Calculated properties

| Formula | System | Method | Remark | Result |
|---|---|---|---|---|
| initially bare Si(100), with buckled dimers (p(2×2)), after adsorbing 0.8 HCl per nm² | reaction HCl(g) → HCl(surface, split or whole), 1.18 nm² cell | r2SCAN+rVV10 | this method missed its lab check on metals | mean energy change of the reaction on going from zero to this coverage -2.93 eV |
| initially bare Si0.5Ge0.5(100), with buckled dimers (p(2×2)), after adsorbing 13.1 Br per nm² | reaction 1/2 Br2(g) → Br(surface), 1.23 nm² surface cell | (RPA+rSE)@PBEsol//r2SCAN+rVV10 | r2SCAN+rVV10 missed its lab check on metals; a rebuilt layer, which a real surface needn't reach; one random arrangement of the alloy | mean energy change of the reaction on going from zero to this coverage -1.59 eV |
| clean Mo(110) surface after uptake of 10.7 Cl atoms/nm² | reaction HCl(g) → Cl(surface) + 1/2 H2(g), 0.84 nm² surface cell | rev-vdW-DF2//r2SCAN+rVV10 | r2SCAN+rVV10 missed its lab check | mean energy change of the reaction on going from zero to this coverage -1.64 eV |
| clean Al(110) surface after uptake of 8.9 F atoms/nm² | reaction 1/2 F2(g) → F(surface), 0.90 nm² surface cell | r2SCAN+rVV10 | this method missed its lab check; a rebuilt layer, which a real surface needn't reach | mean energy change of the reaction on going from zero to this coverage -4.78 eV; ΔE_r averaged over the coverage interval starting at 6.7 nm⁻² and ending at this coverage -4.71 eV |
| initially bare TiN(100) with 8.4 N per nm² removed and 2 O put in place of each | reaction N(surface) + O2(g) → 2 O(surface) + 1/2 N2(g), 0.71 nm² surface cell | r2SCAN+rVV10 | not checked against measurements; a rebuilt layer, which a real surface needn't reach | mean energy change of the reaction on going from zero to this coverage -6.33 eV |
| β-Si3N4(0001) with 6.0 NH2 and 6.0 NH per nm², after replacing 4.0 NH2 per nm² by Cl | reaction NH2(surface) + HCl(g) → Cl(surface) + NH3(g), 1.50 nm² cell | HSE06//r2SCAN+rVV10 | not checked against measurements | mean energy change of the reaction on going from zero to this coverage -0.40 eV; ΔE_r averaged over the coverage interval starting at 2.0 nm⁻² and ending at this coverage -0.34 eV |
| clean Cu(100) surface after uptake of 3.9 I atoms/nm² | reaction 1/2 I2(g) → I(surface), 1.01 nm² surface cell | r2SCAN+rVV10 | this method missed its lab check | mean energy change of the reaction on going from zero to this coverage -2.31 eV; ΔE_r averaged over the coverage interval starting at 1.0 nm⁻² and ending at this coverage -2.33 eV |
| Cl-adsorbed InP(110) (θ = 5.4 Cl/nm², initially adsorbate-free surface) | reaction 1/2 Cl2(g) → Cl(surface), 1.47 nm² surface cell | HSE06//r2SCAN+rVV10 | r2SCAN+rVV10 missed its lab check on metals; a rebuilt layer, which a real surface needn't reach | mean energy change of the reaction on going from zero to this coverage -1.73 eV; ΔE_r averaged over the coverage interval starting at 4.1 nm⁻² and ending at this coverage -1.55 eV |
| clean W(110) surface after uptake of 21.2 H atoms/nm² | reaction 1/2 H2(g) → H(surface), 0.85 nm² surface cell | RPBE//r2SCAN+rVV10 | r2SCAN+rVV10 missed its lab check | mean energy change of the reaction on going from zero to this coverage -0.39 eV; ΔE_r averaged over the coverage interval starting at 14.2 nm⁻² and ending at this coverage -0.01 eV |
| a-HfO2 (initially 6.7 OH/nm²) with 3.3 OH/nm² replaced by F | reaction OH(surface) + HF(g) → F(surface) + H2O(g), 1.20 nm² surface cell | RPBE//r2SCAN+rVV10 | not checked against measurements; a rebuilt layer, which a real surface needn't reach; one patch of a glass that a learned potential made | mean energy change of the reaction on going from zero to this coverage -0.62 eV; ΔE_r averaged over the coverage interval starting at 1.7 nm⁻² and ending at this coverage -0.55 eV |
| hydroxylated bixbyite In2O3(111), with 3.4 bridging OH per nm², after replacing 2.3 OH per nm² by Br | reaction OH(surface) + 1/2 Br2(g) → Br(surface) + 1/2 O2(g) + 1/2 H2(g), 1.78 nm² cell | rev-vdW-DF2//r2SCAN+rVV10 | not checked against measurements | mean energy change of the reaction on going from zero to this coverage 0.98 eV |
| initially pristine wurtzite-phase ZnO (10-10) after 1 O → 2 Cl exchange at 6.0 O per nm² | reaction O(surface) + Cl2(g) → 2 Cl(surface) + 1/2 O2(g), 1.34 nm² surface cell | r2SCAN+rVV10 | not checked against measurements | mean energy change of the reaction on going from zero to this coverage -1.78 eV |